Calculated properties

Formula; Symmetry; Case; Method; Remark; Result
(10-10) trigonal SrCa2O3 surface; P-3m1, #164; 12.0-Å-thick slab; HSE06 hybrid DFT; -; surface energy per unit area 1.93 J m-2
hexagonal Ti4GaSn; P-6m2, #187; -; DFT (PBEsol); -; bulk modulus B0 127 GPa
cubic ZrAg3S4; P-43m, #215; neutral vacancy on the Ag sublattice (V_Ag), 32-atom supercell, referenced to the pure elements; DFT (PBEsol); -; E_form 1.37 eV
hexagonal La2PdSb2; P63mc, #186; neutral vacancy on the La sublattice (V_La) (site 1 of 2), 40-atom simulation cell; HISS; -; mean density of states in a window of roughly ±0.4 eV centred on EF 0.254 states/eV per atom
LiYCu2P2; -; (10-10) film, about 14 Å thick, with Au for the outermost Cu; DFT (PBEsol); -; calculated band gap Eg 0.00 eV
2H-AgAlO2; -; Fe on the Al site (Fe_Al), 1 out of 8; r²SCAN+rVV10; -; ΔE_sub 4.57 eV
orthorhombic Sb4SeTe5; Imm2, #44; neutral Se on the Te site (Se_Te) (site 4 of 5), 30-atom simulation cell; DFT (PBEsol); -; mean density of states in a window of roughly ±0.4 eV centred on EF 0.562 states/eV per atom
(110) tetragonal Co3Pt5 surface; P4/mmm, #123; 3.8-Å-thick slab; BEEF-vdW; doubtful: it includes the strain energy of another functional's geometry; surface energy per unit area 2.04 J m-2
tetragonal Pt5Au4; I4/mmm, #139; neutral Pt on the Au site (Pt_Au), 27-atom simulation cell; r2SCAN meta-GGA; -; "mean outward NN displacement Δr around the defect -0.013 Å; largest host-atom relaxation distance 0.022 Å"
(100) tetragonal YFe4Si2 surface; P42/mnm, #136; 10.5-Å-thick slab; DFT (PBEsol); -; calculated band gap Eg 0.00 eV
ZrV3C4; R-3m; (11-20) surface, 6.0 Å film; r2SCAN meta-GGA; -; mean density of states in a window of roughly ±0.2 eV centred on EF 0.508 states/eV per atom
triclinic H6CdI2C2N2O2; P-1, #2; neutral vacancy on the I sublattice (V_I), 30-atom simulation cell; DFT-LDA; -; "total spin moment per cell 0.935 μ_B; largest local spin magnetic moment μ_spin 0.194 μ_B"